DFT results

According to PBEsol, Mn7Si in Fm-3m (remark: doubtful) has a magnetization M of 0.8 μ_B/atom.

According to PET-OMat-S (machine-learned potential), Zn6Ca2SiGe in Amm2 has a formation enthalpy of -0.3 eV/atom.

At the HSE06 level, FeSrSb2O6 in R3 (remark: doubtful: the run may have ended in a false, metastable or unconverged electronic or spin state) shows a computed E_gap of 0.0 eV.

According to rVV10, C10H10Br6IN2P in C2/m (at 1 GPa) has an average volume per atom of 15 Å3/atom.

At the WC level, Co5Zr in P6/mmm (remark: doubtful: it includes the strain energy of another functional's geometry) shows a formation enthalpy of -0.1 eV/atom.

At the rev-vdW-DF2 level, As2Se5 in C2/m shows a formation enthalpy of 0.0 eV/atom.

According to r2SCAN, V2Nb2Ti3N7 in R3m (at 20 GPa) has a unit-cell edge length a of 2.941 Å, a cell parameter along the c axis of 50.98 Å, a theoretical density of 6.907 g/cm3, a mean distance to the closest neighbouring atom of 2.067 Å, a shortest bond length from Nb to its first coordination sphere of 2.158 Å and a longest Nb bond length in the first coordination shell of 2.174 Å.

At the PBEsol level, Rh4AgPt2Ru in R-3m shows an average volume per atom of 15 Å3/atom.